Computed values

1. gaseous Si(O)Me2, name: dimethyloxosilicon: binary-encounter-Bethe (BEB) theory on Hartree-Fock orbitals with an ωB97M-V threshold (remark: this method missed its lab check) maximum of the total ionization cross section σ$_{ion}$(E) for electron collisions 9.99 Å²
2. gaseous Si5H12, name: neopentasilane: binary-encounter-Bethe (BEB) theory on G0W0 levels//ωB97X-D3(BJ) (remark: this method missed its lab check) maximum of the total ionization cross section σ$_{ion}$(E) for electron collisions 22.9 Å²
3. gaseous SO2, name: sulfur dioxide: binary-encounter-Bethe (BEB) theory on G0W0 levels//ωB97X-D3(BJ) (remark: this method missed its lab check) maximum of the total ionization cross section σ$_{ion}$(E) for electron collisions 5.60 Å²
4. gaseous C2F3I, name: trifluoroiodoethylene: binary-encounter-Bethe (BEB) theory on G0W0 levels//ωB97X-D3(BJ) (remark: this method missed its lab check) maximum of the total ionization cross section σ$_{ion}$(E) for electron collisions 11.3 Å²